Calculated properties

compound; space group; case; functional; result
Ca2Hf3O8; No. 12; (100) surface, 10.5 Å thick film; HSEsol; calculated smallest direct gap 4.770 eV
ThSiSe; No. 139; substitutional Sb impurity at the Si site (SbSi), 1-in-10 replacement; PBEsol; near-Fermi-level density of states (DOS, window half-width ≈ 0.4 eV) 0.246 states/eV per atom
GaAl2AsSb2; No. 119; -; HISS; effective mass of electrons 0.13 m0
Y2Te3 (yttrium sesquitelluride); No. 70; (001) surface, 12.9 Å thick film; r2SCAN; surface formation energy 0.40 J/m2
SrNiAl2; R-3m; (11-20) surface, 6.3 Å film; r2SCAN; surface formation energy 1.15 J/m2
Sn3Ge13; No. 8; neutral Ge vacancy (VGe) (site 4 of 9), 32-atom supercell, Sn-rich conditions; r2SCAN; formation energy E_f 2.65 eV
Th2NAsO; No. 10; -; r2SCAN; orientationally averaged effective hole mass (harmonic average) 0.765 m0
FeAsTe; No. 14; (010) surface, 12.1 Å thick film; HSE06; calculated Eg 1.38 eV